HF-induced Si–Si bond scission in the silicon model cluster Si(SiH3)(OH)2–SiH3 in the aqueous phase, extra explicit waters: 6, etchant: 1 M, mechanism: associative
functional: r²SCAN-D4/SMD//B3LYP-D4
remark: this method missed its lab check; in ωB97M-V/SMD it lies below a neighboring minimum, so is no barrier from that side
Gibbs free energy of TS3 (H transfer) relative to the separated reactants at 25 °C: 32.6 kJ/mol

the aqueous cleavage of the Si-O bond of Si(C6H5)(OH)2-OSiH3 (a cluster model of a low-k film or a silane's monolayer) by water, 3 further explicit waters, in pure water, associative path
functional: ωB97M-V/C-PCM//B3LYP-D4
remark: this method missed its lab check; in ωB97M-V/SMD it lies below a neighboring minimum, so is no barrier from that side
ΔG‡ for Si-O cleavage with H transfer via TS3 measured from the separated reactants at 25 °C: 87.5 kJ/mol

the aqueous cleavage of the Si-O bond of SiF3-OSiH3 (a cluster model of SiO2) by F⁻, 4 further explicit waters, etchant at 1 mol/L, associative path
functional: r²SCAN-D4/SMD//B3LYP-D4
remark: this method missed its lab check; in ωB97M-V/SMD it lies below a neighboring minimum, so is no barrier from that side
Gibbs free energy of TS3 (2 H transfers) relative to the separated reactants at 25 °C: -15.7 kJ/mol
G_rel of the 4th TS (H transfer, 25 °C, zero at separated reactants): -16.4 kJ/mol

Si–Si bond rupture in aqueous medium with OH⁻ as the etching species (silicon represented by the cluster Si(SiH3)F2–SiH3), no further explicit waters, etchant at 1 mol/L, associative path
functional: LC-ωPBE-D3(BJ)/SMD//B3LYP-D4
remark: this method missed its lab check; in ωB97M-V/SMD it lies below a neighboring minimum, so is no barrier from that side; with so few waters the separated reactants lie too high, so the etchant seems too reactive
Gibbs free energy of TS3 (H transfer) relative to the separated reactants at 25 °C: -74.9 kJ/mol

aqueous H2O2/F⁻ oxidation of the Ge-Si bond in a GeH3-SiH3 cluster representing SiGe, 1 mol dm⁻³ preassociated etchant, 3 further water molecules treated explicitly, oxidation in more than one elementary step
functional: r²SCAN-D4/SMD//B3LYP-D4
remark: this method missed its lab check; no saddle was found, so a constrained structure stands in for it; in ωB97M-V/SMD it lies below a neighboring minimum, so is no barrier from that side
TS3 free energy referenced to the free reactants (Si-O bond making, 25 °C): 56.0 kJ/mol

aqueous Si-O scission with HF as the etching species (SiF3-OSiH3 cluster for SiO2), extra explicit waters: 4, etchant: 1 M, mechanism: associative
functional: r²SCAN-D4/SMD//B3LYP-D4
remark: this method missed its lab check; in ωB97M-V/SMD it lies below a neighboring minimum, so is no barrier from that side
Gibbs free energy of TS3 (H transfer) relative to the separated reactants at 25 °C: -4.6 kJ/mol

rupture of the Si–N linkage of Si(NH2)3-N(SiH3)2, a molecular model of silicon nitride, by HF together with H3PO4 in aqueous medium, reactants plus 3 explicit H2O, preformed etchant complex conc. 1 M, associative mechanism
functional: PBE0-D3(BJ)/SMD//B3LYP-D4
remark: this method missed its lab check
free energy of the third transition state (Si–O bond forming, hydrogen transfer) with respect to the isolated reactants at 25 °C: -54.0 kJ/mol
G_rel of the 3rd intermediate (adduct, T = 25 °C, zero at isolated reactants): -153.9 kJ/mol

SiF2–NH linkage (Si–N) in the cyclic silicon nitride cluster SiF2NH(SiH2NH)3 cleaved by HF together with H3O⁺ in aqueous solution, reactants plus 3 explicit H2O, preformed etchant complex conc. 1 M, associative mechanism
functional: ωB97M-V/SMD//B3LYP-D4
remark: this method missed its lab check; no saddle was found, so a constrained structure stands in for it
free energy of the third transition state (Si-N bond breaking) with respect to the isolated reactants at 25 °C: -4.0 kJ/mol

the aqueous cleavage of the Si-O bond of Si(C(CH3)3)(OH)2-OSiH3 (a cluster model of a low-k film or a silane's monolayer) by HF with H3O⁺, 3 further explicit waters, etchant at 1 mol/L, its parts already together, associative path
functional: ωB97M-V/SMD//B3LYP-D4
remark: this method missed its lab check; in ωB97M-V/SMD it lies below a neighboring minimum, so is no barrier from that side
Gibbs free energy of TS3 (H transfer) relative to the separated reactants at 25 °C: 52.8 kJ/mol
Gibbs free energy of the fourth transition state (Si-O bond cleavage) relative to the separated reactants at 25 °C: 49.4 kJ/mol

hydrolysis of the Si–Ge bond in the SiGe cluster model Si(GeH3)(OH)2-GeH3 by H2O in aqueous solution, +6 explicit H2O, pure H2O, associative
functional: ωB97M-V/C-PCM//B3LYP-D4
remark: this method missed its lab check; in ωB97M-V/SMD it lies below a neighboring minimum, so is no barrier from that side
Gibbs free energy of TS3 (H transfer) relative to the separated reactants at 25 °C: 41.9 kJ/mol

B-O bond of BF2-OSi(OH)3 (model cluster of borosilicate glass) cleaved in water by HF with added H3PO4, reactants plus 3 explicit H2O, preformed etchant complex conc. 1 M, associative mechanism
functional: ωB97M-V/C-PCM//B3LYP-D4
remark: this method missed its lab check; no saddle was found, so a constrained structure stands in for it
free energy of the third transition state (B-O bond breaking) with respect to the isolated reactants at 25 °C: 48.1 kJ/mol

Si-N bond-breaking reaction in wet etching of silicon nitride (modeled as a SiF3-NHSiH3 cluster) by aqueous HF2⁻ with NH4⁺, reactants plus 3 explicit H2O, preformed etchant complex conc. 1 M, associative mechanism
functional: r²SCAN-D4/SMD//B3LYP-D4
remark: this method missed its lab check; in ωB97M-V/SMD it lies below a neighboring minimum, so is no barrier from that side
TS3 free energy referenced to the free reactants (Si-O bond making, 25 °C): -13.8 kJ/mol